{"formula": "TiB2", "sg": "P6/mmm", "case": "structure type AlB2, shear plane (0001), shear direction [1-100], other σij = 0", "xc": "r2SCAN", "d(Ti–B) of the most stretched bond at shear strain γ = 0% [Å]": 2.376, "d(Ti–B) of the most stretched bond at shear strain γ = 1.4% [Å]": 2.393, "d(Ti–B) of the most stretched bond at shear strain γ = 3.5% [Å]": 2.420, "d(Ti–B) of the most stretched bond at shear strain γ = 7% [Å]": 2.468, "d(Ti–B) of the most stretched bond at shear strain γ = 10.5% [Å]": 2.520, "d(Ti–B) of the most stretched bond at shear strain γ = 14% [Å]": 2.575}